methylated amorphous SiO$_2$ with 2.8 Si-CH$_3$/nm² and 1.4 OH/nm² (model of SiOCH), N2H4 adsorbed on a full inhibitor layer of acetic acid (bound by AcOH + OH* → C2H3O2* + H2O; 0.7 per nm²), 1.45 nm² of surface per supercell / optB88-vdW//r2SCAN+rVV10 (remark: r2SCAN+rVV10 missed its lab check on layers' densities and losses; one patch of a glass that a learned potential made; the slab may have a lower form) / molecular adsorption energy (negative if bound): -0.60 eV
H-passivated Ge(100)-2×1 with each dimer atom bonded to one H, reaction Ge-H* + B2H6 → Ge-B2H5* + H2, 1.28 nm² of surface per supercell / ωB97M-V//r2SCAN+rVV10 (remark: not checked against measurements; other bonds change too) / reaction energy (from the separated reactants to the adsorbed products): -0.11 eV / reaction energy (from the separated reactants to the separated products): -0.04 eV / desorption energy of the gaseous product: 0.07 eV
amorphous Si3N4 with 4.3 NH2 and 4.3 NH per nm², reaction N-[C6H12BO2]* + HfCl4 → N-HfCl3* + [C6H12BO2]Cl at a full inhibitor layer of pinacolborane (bound by HBpin + H* → BC6H12O2* + H2; 1.7 per nm²), less one molecule per cell,, 1.16 nm² cell / optB88-vdW//r2SCAN+rVV10 (remark: not checked against measurements; its edge-sharing tetrahedra may be unusually reactive; one patch of a glass that a learned potential made; the slab has a lower form) / transition-state energy (relative to the separated reactants): 0.30 eV / activation barrier (from the adsorbed state): 2.33 eV / reaction energy (from the separated reactants to the adsorbed products): -0.51 eV / reaction energy (from the separated reactants to the separated products): 0.39 eV
Ru(0001) + (2×2)-O_hcp at θ = 1/4, reaction [C4H9S]* + HfCl4 → Cl* + [C4H9S]HfCl3 at a full inhibitor layer of butanethiol (bound by BuSH → C4H9S* + ½ H2; 5.7 per nm²), 1.76 nm² of surface per supercell / r2SCAN+rVV10 (remark: not checked against measurements; from a constrained structure, not a true saddle; the top may be a constrained point on the way into the layer) / transition-state energy (relative to the separated reactants): 1.82 eV
amino-functionalized HfO$_2$(001) (monoclinic phase, μ-NH$_2$ coverage 3.8/nm², μ-OH coverage 3.8/nm²), reaction C4H9S* + H* → BuSH at a full inhibitor layer of butanethiol (bound by BuSH + NH2* → C4H9S* + NH3; 3.8 per nm²), 1.06 nm² of surface per supercell / transition-state theory on r2SCAN+rVV10 (remark: this method missed its lab check on layers' densities and losses; the slab has a lower form) / Arrhenius activation energy of desorption of the gaseous product (250 °C): 1.14 eV / log10 of the prefactor of desorption of the gaseous product in s⁻¹ (250 °C): 17.9 / log10 of the rate constant of desorption of the gaseous product in s⁻¹ (250 °C): 6.9
bare tungsten(110), reaction MoCp2H2 → MoH(C5H5)2* + H* (MoCp2H2 = bis(cyclopentadienyl)dihydridomolybdenum) at a full inhibitor layer of aniline (bound by aniline → C6H6N* + ½ H2; 2.7 per nm²), less one molecule per cell,, at a gas pressure of 10 Pa, in a 1.48 nm² simulation cell / transition-state theory on optB88-vdW//r2SCAN+rVV10 (remark: not checked against measurements; assumes that the H is carried off; from a constrained structure, not a true saddle; other bonds change too; with estimated vibrations) / log10 of the net rate per site in s⁻¹, ignoring competing reactions (150 °C): 4.2 / log10 of the net rate per site in s⁻¹, ignoring competing reactions (250 °C): 4.2 / log10 of the net rate per site in s⁻¹, ignoring competing reactions (350 °C): 4.1
wurtzite-phase ZnO(0001) hydroxylated to a coverage of 5.6 bridge-bonded OH per nm², MoF6 adsorbed, at a gas pressure of 10 Pa, in a 1.08 nm² simulation cell / transition-state theory on rev-vdW-DF2//r2SCAN+rVV10 (remark: not checked against measurements; includes a rearrangement of the surface; the polar slab has an unscreened field) / log10 of the equilibrium fractional coverage by the intact molecule, ignoring reactions (250 °C): 0.0
OH/H-terminated Si(100)-(2×1) (one of each per dimer, all OH on the same side of the dimer row), reaction O-[C3H9Si]* + MoCl5 → O-MoCl4* + [C3H9Si]Cl at a full inhibitor layer of (dimethylamino)trimethylsilane (bound by SiMe3(NMe2) + H* → SiC3H9* + C2H7N; 3.4 per nm²), less one molecule per cell,, 1.18 nm² of surface per supercell / r2SCAN+rVV10 (remark: not checked against measurements) / reaction energy (from the separated reactants to the adsorbed products): -0.77 eV / reaction energy (from the separated reactants to the separated products): -0.69 eV
bare copper(111), (1-ethyl-1,4-cyclohexadiene)(ethylbenzene)ruthenium adsorbed on a full inhibitor layer of butanethiol (bound by BuSH → C4H9S* + ½ H2; 6.1 per nm²), less one molecule per cell,, 1.48 nm² of surface per supercell / rev-vdW-DF2//r2SCAN+rVV10 (remark: not checked against measurements) / molecular adsorption energy (negative if bound): -0.60 eV
bare molybdenum(110), reaction [O]* + Ru(tmm)(CO)3 → [O]Ru(tmm)(CO)2* + CO (Ru(tmm)(CO)3 = tricarbonyl(trimethylenemethane)ruthenium) at a full inhibitor layer of acetic acid (bound by AcOH → C2H3O* + O* + ½ H2; 3.9 per nm²), less one molecule per cell,, at a gas pressure of 10 Pa, in a 1.54 nm² simulation cell / transition-state theory on r2SCAN+rVV10 (remark: not checked against measurements; with estimated vibrations) / log10 of the rate constant of desorption of the gaseous product in s⁻¹ (250 °C): -2.2
clean TiN(100) surface, reaction MoO2(acac)2 → MoO2(acac)* + acac* (MoO2(acac)2 = bis(acetylacetonato)dioxomolybdenum), 1.78 nm² of surface per supercell / r2SCAN+rVV10 (remark: this method missed its lab check on barriers; a higher saddle may lie on the way; crowded by its periodic images; the adsorbed molecule has a nearly broken bond; the saddle may be that of another motion) / activation barrier (from the adsorbed state): 0.96 eV
distorted bare cubic TaN(100) surface, reaction HfCp2Cl2 → Hf(C5H5)Cl2* + C5H5* (HfCp2Cl2 = dichlorobis(cyclopentadienyl)hafnium), 1.54 nm² of surface per supercell / r2SCAN+rVV10 (remark: a structure isn't fully relaxed; the ideal slab's distortion is peculiar to this cell; the saddle covers only part of the step) / Hf-C distance at the transition state (a bond that the reaction breaks, shortest of 5): 2.84 Å / Hf-C distance at the transition state (a bond that the reaction breaks, longest of 5): 4.66 Å / lower bound on the transition state's imaginary frequency: 40 cm-1
amorphous MoO3 with 4.1 OH per nm² (a model of molybdenum's native oxide), reaction [C2H5O]* + HfCl4 → Cl* + [C2H5O]HfCl3 at a full inhibitor layer of ethanol (bound by EtOH + OH* → C2H5O* + H2O; 3.4 per nm²), less one molecule per cell,, 1.46 nm² cell / rev-vdW-DF2//r2SCAN+rVV10 (remark: not checked against measurements; one patch of a glass that a learned potential made; other bonds change too) / reaction energy (from the separated reactants to the separated products): 0.12 eV
clean amorphous Al$_2$O$_3$, reaction RuCp2 → Ru(C5H5)* + C5H5* (RuCp2 = bis(cyclopentadienyl)ruthenium), at a gas pressure of 10 Pa, in a 1.11 nm² simulation cell / transition-state theory on ωB97M-V//r2SCAN+rVV10 (remark: r2SCAN+rVV10 missed its lab check on sticking probabilities; a lower path may exist; includes a rearrangement of the surface; one patch of a glass that a learned potential made; the product can fall back, so it assumes a further step that takes 1 s) / log10 of the net rate per site in s⁻¹, ignoring competing reactions (150 °C): -19.7 / log10 of the net rate per site in s⁻¹, ignoring competing reactions (250 °C): -15.9 / log10 of the net rate per site in s⁻¹, ignoring competing reactions (350 °C): -15.3 / log10 of the net rate per site in s⁻¹, ignoring competing reactions (450 °C): -14.9
Cu2O(100) with 5.6 bridging OH per nm² (a model of copper's native oxide), carrying the product of O-H* + Ru(acac)2(CO)2 → O-Ru(acac)(CO)2* + Hacac, reaction Ru(acac)(CO)2* + H2 → RuH(CO)2* + Hacac, at a gas pressure of 10 Pa, in a 1.43 nm² simulation cell / transition-state theory on r2SCAN+rVV10 (remark: not checked against measurements; a lower path may exist; the precursor's own reaction is doubtful; the reference surface relaxed to a lower form; the surface rearranged as it relaxed) / Arrhenius activation energy of the reaction from the adsorbed state (250 °C): 1.25 eV / log10 of the prefactor of the reaction from the adsorbed state in s⁻¹ (250 °C): 12.6 / log10 of the rate constant of the reaction from the adsorbed state in s⁻¹ (250 °C): 0.5 / log10 of the reverse rate constant in s⁻¹ (250 °C): -1.0 / log10 of the reaction probability per collision (250 °C): -11.8
a-WO$_3$ with 4.1 OH/nm² (W native oxide model), dicarbonyl(methylcyclopentadienyl)(nitrosyl)molybdenum adsorbed, 1.46 nm² of surface per supercell / transition-state theory on HSE06-D3(BJ)//r2SCAN+rVV10 (remark: not checked against measurements; one patch of a glass that a learned potential made) / Arrhenius activation energy of molecular desorption (250 °C): 0.64 eV / log10 of the rate constant of molecular desorption in s⁻¹ (150 °C): 10.3 / log10 of the rate constant of molecular desorption in s⁻¹ (250 °C): 11.8 / log10 of the rate constant of molecular desorption in s⁻¹ (350 °C): 12.8